alpha-Al2O3 in R-3c, Au on Al's site, charge 0, spin 1, about C3 symmetry, nucleus: Al with 6 O at 1.84 to 1.97 Å, 2.85 Å from the atom with the most spin, mean of 3 alike / r2SCAN on HSE06 geometries / ²⁷Al C_Q: -1.96 MHz / site spin magnetisation (Voronoi-cell integration): -0.003 electrons
clean CuO(111), reaction Cu(Me2amd)* + H(Me2amd)(g) → Cu(Me2amd)2* + H* (on O) (Me2amd = N,N'-dimethylacetamidinate) at a top Cu atom (originally bonded to 3 O), A = 1.39 nm² per surface cell / RPBE//r2SCAN+rVV10 (remark: not checked against measurements; a state may be metastable; crowded by its periodic images; its electronic state is in doubt; r2SCAN+rVV10 distorts this crystal's cell) / ΔE_rxn for the ligand-uptake step: 1.03 eV